| Crystal | Symmetry | Case | Functional | Remark | Result |
|---|---|---|---|---|---|
| tetragonal Ba2YCu3O6 | P4/mmm | neutral Cu vacancy, site 2h at 0.5 0.5 0.14, Cu-rich | r²SCAN | - | defect formation enthalpy ΔH_f 1.39 eV |
| Pt12Si5 | #87 | (100) facet, Si-terminated, with Pt beneath and, on the other side, Pt-terminated, with Si beneath | r²SCAN | - | average surface formation energy 1.58 J m-2; mean direction-averaged surface stress (tensile positive) 2.6 N/m |
| Mg4ZnSe5 | #160 | antisite selenium on the zinc sublattice | r2SCAN+rVV10 with HSE06 band edges | - | photoluminescence linewidth at 300 K for recombination of a valence-band hole with the defect in charge state -1 0.56 eV |
| Ag2BeSnSe4 | #82 | vacancy on the beryllium sublattice, growth conditions giving the lowest defect formation energy | r2SCAN+rVV10 with HSE06 band edges | further charges may be stable | formation energy (charge +1, Fermi level at VBM) 1.37 eV; formation energy (charge -2, Fermi level at VBM) 2.24 eV |
| Sr6SnO8 | Fm-3m | (100) surface, ending in O over Sr4O2 and, on the other side, ending in Sr2SnO4 over O | r²SCAN | - | average surface formation energy 0.61 J m-2; height of occupied surface states above the valence-band maximum (VBM) 0.37 eV; mean direction-averaged surface stress (tensile positive) 1.2 N/m |
| Bi2Si2O7 | #12 | vacancy on the silicon sublattice, growth conditions giving the lowest defect formation energy | r2SCAN with HSE06 band edges | - | formation energy (E_F = E_g/2) 2.73 eV |
| SrBi2Ta2O9 | I4/mmm | (001) surface, ending in 2 O over Ta, from the bulk band edges | r²SCAN | - | ionisation energy 6.80 eV |
| Li7TaO6 | #146 | lithium interstitial | r2SCAN with HSE06 band edges | further charges may be stable | unpaired electron count at charge +1 0.00; unpaired electron count at charge 0 1 |